Computed values

When gaseous GaMeI⁺ (singlet, cation of: iodo(methyl)gallium) is calculated with ωB97X-D3(BJ), the ZPE correction is 1.010 eV, the lowest harmonic frequency is 107 cm-1 and the highest vibrational frequency in the harmonic approximation is 3179 cm-1. We ran CCSD(T)//ωB97X-D3(BJ) on gaseous AgCl(N2) (name: chloro(dinitrogen)silver) (remark: not checked against measurements) and found that its IE_v is 9.82 eV, its first adiabatic ionization energy is 9.76 eV, its adiabatic electron affinity (anion is a weakly bound complex of fragments) is 1.07 eV and its VDE of the anion (dissociated into weakly bound fragments) is 1.73 eV. We ran rev-vdW-DF2 on an adlayer of CO on Si-terminated tetragonal WSi2(112) (1.24 nm² cell) and found that its work function at a coverage of 0.8 per nm² is 4.83 eV and its mean atoms-in-molecules (Bader) net charge per adsorbate at 0.8 per square nanometre is -0.43 e. When the aqueous cleavage of the In-O bond of In(OH)2(H2O)-OZn(OH)(H2O)2 (a cluster model of an oxide of In, Ga, Zn or Sn, such as IGZO or ITO) by HF (3 further explicit waters, etchant at 1 mol/L, a path on which the metal first binds the new group) is calculated with ωB97M-V/SMD//B3LYP-D4 (remark: this method missed its lab check; includes the metal's uptake of water; the metal may hold too few waters; forms with a further bridge, which can be much lower, were left out), the electronic energy of the post-reaction complex with respect to the separated reactants is -87.8 kJ/mol. We ran r2SCAN with HSE06 band edges on $\mathrm{Mo_{Hf}}$ in ferroelectric orthorhombic hafnium(IV) oxide and found that its q$_{max}$ (stable charge states) is 2 e and its lowest stable charge state q is -4 e. When gaseous ScO(OH) (name: hydroxooxoscandium) is calculated with ωB97M-V without VV10//ωB97X-D3(BJ) (remark: not checked against measurements), the average static electronic dipole polarizability is 5.44 Å3. When an O vacancy with added H near the interface of amorphous Al2O3 on amorphous InGaZn4O7 (2.2 Å into the amorphous InGaZn4O7 from interface 1) is calculated with r²SCAN (remark: one site in one model; a lower structure may be missing; the passivant doesn't stay bonded at the defect; includes a wider rearrangement of the stack; its depth differs with its charge; not checked against measurements), the binding energy (positive if bound) relative to interstitial H 6.9 Å into the amorphous InGaZn$_4$O$_7$, Fermi level at the VBM of amorphous InGaZn$_4$O$_7$ is -0.66 eV and the H binding energy relative to interstitial H 6.9 Å into a-InGaZn$_4$O$_7$, positive if bound, E$_F$ at midgap of a-InGaZn$_4$O$_7$ is -0.66 eV. When polar orthorhombic (Pca21) Hf0.5Zr0.5O2 with C on 6.25% of the cation sites (stress-free, one quasi-random Hf15Zr15C2O64 cell) is calculated with LDA (remark: not checked against measurements), the K$_{VRH}$ is 215 GPa and the arithmetic mean of the Voigt and Reuss shear moduli is 100 GPa. When gaseous Si(NH3) (name: amminesilicon) is calculated with r2SCAN-D4//ωB97X-D3(BJ) (remark: not checked against measurements), the IE_v is 6.67 eV, the first adiabatic ionization energy is 6.60 eV, the adiabatic electron affinity (anion is a weakly bound complex of fragments) is 0.65 eV and the VDE of the anion (dissociated into weakly bound fragments) is 1.72 eV. We ran ωB97M-V//r2SCAN+rVV10 on the reaction Ru(EtCp)(NC4H4) → RuC11H13N(H)* (in which the surface's O-H bond parts, with what it took from the surface in brackets; Ru(EtCp)(NC4H4) = (ethylcyclopentadienyl)(pyrrolyl)ruthenium) on amorphous WO$_3$, OH coverage 4.1 nm⁻² (native WOx model) (1.46 nm² cell) (remark: not checked against measurements; one patch of a glass that a learned potential made) and found that its ΔE$_r$ for forming the adsorbed products from the non-interacting reactants is -1.54 eV. We ran BEEF-vdW on rev-vdW-DF2 geometries on an ordered monolayer of the alkyne C8H6 (Si-H* + R-C≡CH → Si-CH=CHR*, R = phenyl) on hydrogen-terminated silicon (111) surface with a single hydrogen atom on every outermost silicon atom (5.21 molecules per nm², 2 per cell) (remark: not checked against measurements) and found that its monolayer formation energy per molecule from the uncoated substrate and the vapor (negative values favorable) is -1.87 eV. We ran rev-vdW-DF2 on substitutional Al at the Si site 1.4 Å below the Si-terminated (011) surface of MnP-type RhSi (axes b < a < c) and found that its Al height above the topmost atoms of the clean surface is -1.43 Å, its distance of Al from the ideal lattice position is 0.06 Å, its closest aluminum–rhodium contact distance is 2.44 Å, its closest aluminum–silicon contact distance is 2.56 Å, its Bader charge of the aluminum atom is 1.85 e and its largest atomic displacement in the host lattice is 0.10 Å. We ran r2SCAN-D4//PBE0-D3(BJ) on the gas-phase reaction TeCl → Te + Cl (remark: spin-orbit coupling is treated only roughly) and found that its reaction enthalpy for bond cleavage at 298 K is 268.9 kJ/mol. We ran RPBE on rescaled rev-vdW-DF2 geometries on Pt_Al in γ-TiAl(110) (Al termination, depth 2.7 Å) (indices of the four-atom cell) (remark: the same calculation in rev-vdW-DF2 missed its lab check on pure metals) and found that its Pt_Al defect formation energy with chemical potentials from solid Pt and solid Al is -1.25 eV and its segregation energy relative to the equivalent site 5.5 Å below the surface (negative if this site is favored) is -0.09 eV. When the reaction O-AlMe(OiPr)* + NH2 → O-Al(OiPr)(CH2)* + NH3 (hydrogen abstraction by a radical; following O-H* + AlMe2(OiPr) → O-AlMe(OiPr)* + CH4; the grafted Al is bonded to one O and one OH of the surface) on α-cristobalite SiO$_2$(101) at a hydroxyl coverage of 4.9 nm⁻² (one OH per silanol Si) (1.63 nm² cell) is calculated with HSE06-D3(BJ)//r2SCAN+rVV10, the calculated thin-slab band gap with surface states for the starting surface is 6.22 eV, the highest occupied level of the slab relative to the vacuum level before the reaction is -7.50 eV, the E$_{LUMO}$ − E$_{vac}$ of the slab before reaction is -1.28 eV, the calculated E$_{LUMO}$ − E$_{HOMO}$ of the thin slab in the TS configuration (surface states counted) is 3.25 eV, the calculated HOMO–LUMO gap of the thin slab after reaction (including surface states, any gaseous by-product removed) is 3.87 eV and the E$_{HOMO}$ (slab, vs. vacuum, after reaction, any gas product removed) is -6.35 eV. We ran PBEsol on HSE06 geometries on an N vacancy (charge +1; 4.6 Å into the amorphous Si3N4 from the interface; nearest its centre are Si at 1.3 Å, Si at 1.6 Å and N at 2.4 Å) in a stack of SiO$_2$ over Si$_3$N$_4$ (remark: atoms' shifts narrowly missed their lab check; one small model of the interface) and found that its initial-state Si 2p XPS shift produced by the defect at a single atomic site 3.1 Å from its center is 0.03 eV, its initial-state N 1s XPS shift produced by the defect at a single atomic site 3.2 Å from its center is 0.53 eV, its average initial-state Si 2p BE shift due to the defect for the 2 atoms in the lower-valued of 2 groups 3.3 Å from its center is 0.18 eV and its initial-state Si 2p core-level shift (CLS) in binding energy due to the defect for a single atom at 3.3 Å from its centre (higher in value of 2 inequivalent sites there) is 0.34 eV.